{"compound": "ordered Hf0.5Zr0.5O2", "space_group": "Pc", "system": "pair made of H at an interstitial site and an Y dopant on a Zr site (H_{i}–Y_{Zr}), polar orthorhombic phase, Hf and Zr in alternate (001) planes, charge -1, spin 1/2, about C1 symmetry, nucleus: H with 1 O at 1.01 Å, 2 Hf at 2.40 to 2.41 Å, 1 Zr at 2.50 Å and 1 Y at 2.69 Å, part of the defect, 2.5 Å from the atom with the most spin", "method": "PBEsol on HSE06 geometries", "remark": "this charge is never the stable one", "¹H Fermi contact coupling [MHz]": 26.3, "¹H dipolar hyperfine coupling T (A∥ = a_iso + 2T) [MHz]": 15.6, "Voronoi atomic spin population ρ [electrons]": 0.185}